According to DD-RSH-CAM, a vacant oxygen site in Mo<sub>4</sub>O<sub>16</sub>Rb<sub>4</sub>Th (C2/c) (Wyckoff position 8f (0.18, 0.29, 0.08)) (remark: further charges may be stable) has a transition level above valence band (+1/0) of 5.01 eV and a transition level below conduction band (+1/0) of 2.23 eV.